First-principles data

r2SCAN predicts that an O atom (bonded to 4 Zn; 3.99 Å from the defect) at interstitial H (charge +1; as a hydroxyl; nearest metals Zn at 2.3 Å, Zn at 2.3 Å, Zn at 2.4 Å, Zn at 2.6 Å and Zn at 2.9 Å) in amorphous Ga-Zn oxide (Ga:Zn = 1:5) (remark: not checked against measurements; a learned potential made the glass; without the cell's charged background, about 0.2 eV higher per unit of positive charge; with the core hole its sign may differ) has an initial-state O 1s binding-energy shift (relative to its element's mean in the defect-free film) of 0.24 eV and an initial-state O 1s binding-energy shift (relative to the same atom without the defect) of 0.33 eV.

r2SCAN gives an O atom (bonded to 1 In, 1 Ga and 2 Zn; 3.70 Å from the defect) at an O vacancy (charge 0; the missing O was bonded to 1 Ga and 3 Zn; nearest metals Zn at 1.7 Å, Zn at 1.7 Å, Zn at 1.9 Å, Ga at 2.1 Å and Ga at 3.3 Å) in a-In–Ga–Zn–O with cation ratio In:Ga:Zn = 1:3:6 (remark: not checked against measurements; a learned potential made the glass; with the core hole its sign may differ) an initial-state O 1s binding-energy shift (relative to its element's mean in the defect-free film) of 0.29 eV and an initial-state O 1s binding-energy shift (relative to the same atom without the defect) of 0.15 eV.

r2SCAN gives an O atom (bonded to 1 In and 2 Ga; 3.47 Å from the defect) at an O vacancy (charge +2; the missing O was bonded to 2 In and 2 Ga; nearest metals In at 1.8 Å, Ga at 2.1 Å, In at 2.2 Å, Ga at 2.6 Å and Ga at 3.4 Å) in amorphous In-Ga oxide (In:Ga = 2:1) (remark: not checked against measurements; a learned potential made the glass; includes a lasting rearrangement of the glass; without the cell's charged background, about 0.2 eV higher per unit of positive charge; with the core hole its sign may differ) an initial-state O 1s binding-energy shift (relative to its element's mean in the defect-free film) of 0.08 eV and an initial-state O 1s binding-energy shift (relative to the same atom without the defect) of 0.01 eV.

r2SCAN predicts that an O atom (bonded to 1 In and 2 Ga; 3.43 Å from the defect) at an O vacancy holding one H (charge -1; as H on metal; the missing O was bonded to 1 In and 2 Ga; nearest metals Ga at 1.7 Å, Ga at 2.1 Å, Ga at 2.5 Å, In at 3.2 Å and In at 3.4 Å) in a-In–Ga–Zn–O with cation ratio In:Ga:Zn = 1:2:1 (remark: not checked against measurements; a learned potential made the glass; metals trap two of the electrons, and in HSE06 such forms are almost never as stable as charge +1; includes a lasting rearrangement of the glass; without the cell's charged background, about 0.2 eV higher per unit of positive charge; with the core hole its sign may differ) has an initial-state O 1s binding-energy shift (relative to its element's mean in the defect-free film) of 0.49 eV and an initial-state O 1s binding-energy shift (relative to the same atom without the defect) of 0.01 eV.